Calculated properties

| Crystal | Space group | Case | Method | Remark | Result |
|---|---|---|---|---|---|
| a-InGaZnO4 model prepared by cooling at 270 K/ps | - | Zn atom (bonded to 4 O at 1.94 to 2.02 Å), pristine, quenched model 3 | HSE06 on r²SCAN geometries | such values missed their lab check; a learned potential made the glass | C_Q (e²qQ/h) of ⁶⁷Zn -8.3 MHz |
| low quartz (SiO2) | - | Na interstitial (Na_{i}), net magnetization 0 μB (q = +1), 1 μB (q = 0) | r2SCAN | one charge is never the lowest (negative U); from an extrapolated curve; such values missed their lab check | E_rel (q = 0, from the q = +1 geometry) 3.18 eV |
| decomposition of the SiH adsorbate to H and Si adatoms on molybdenum (321) | - | - | rev-vdW-DF2 | this method missed its lab check | transition-state energy relative to the adsorbed reactant 0.03 eV |
| O(2×2)/Ru(0001) surface with hcp-site O at 1/4 ML coverage | - | C atom (in C2H6N; bonded to 3 H and N; C-N 1.46 Å) of the adsorbed product of the step Ti(NMe2)4 → Ti(NMe2)3* + NMe2*, adsorbate coverage of 0.99 per nm² | r²SCAN+rVV10 | the product may have lower forms | minimum C–H bond length 1.10 Å; distance from C to its farthest bonded H neighbor 1.12 Å; vertical position with respect to the top non-H surface atom prior to adsorption 1.3 Å |
| amorphous HfO2 surface bearing 6.7 OH groups per nm² | - | reaction O-H* + PH3 → O-PH2* + H2, 1.19 nm² supercell | r²SCAN+rVV10 | one patch of a glass that a learned potential made | product-state length of the newly formed P–O bond 1.60 Å |
| diamond cubic Si | Fd-3m | interstitial N next to interstitial O, charge -1, atom: O with 2 Si at 1.64 to 1.65 Å, part of the defect | r²SCAN ΔSCF | such values missed their lab check; one k-point can split like atoms by about 0.3 eV | O 1s BE shift referenced to the O_i defect with charge 0 0.05 eV; O 1s initial-state CLS vs. O_i (q = 0) 0.13 eV; final-state contribution to the O 1s core-level shift relative to interstitial O in charge state 0 -0.08 eV |
| 4H-SiC | - | Ni interstitial (Ni_{i}), net spin moment: 2 μB for charge +2, 1 μB for charge +1, metastable defect configuration for charge +1 | HISS + one-dimensional multiphonon theory with HSE06 coupling | such values missed their lab check badly, and real capture can be far faster | hole trapping cross-section at 300 K, direct multiphonon mechanism, trap charge +1 before capture 5.1e-17 cm² |
| decomposition of surface-bound HN(CH3)2 to surface-bound N(CH3)2 and hydrogen adatom on Cu(111) | - | - | RPBE//rev-vdW-DF2 | not checked against measurements | ΔE_rxn (species adsorbed separately) 0.95 eV |
| a-InGaZnO (In:Ga:Zn = 3:1:2) | - | O atom (neighbours Zn at 1.91 Å (which has 4 O), In at 2.04 Å (5 O), In at 2.11 Å (5 O)), pristine, quenched model 5 | r2SCAN | not checked against measurements; a learned potential made the glass | O 1s binding energy shift without final-state effects, relative to the O average in the defect-free film -0.35 eV |
| θ-Al2O3 | C2/m | F on O's site next to N on O's site, in its lowest form at each charge | r2SCAN | one charge would lose its carrier to a band; not checked against measurements | (2-/0) CTL above the VBM 5.67 eV; pressure coefficient of the (0/-2) charge transition level with respect to the valence band edge 18 meV/GPa; ∂(E_CBM − ε(0/-2))/∂P 27 meV/GPa |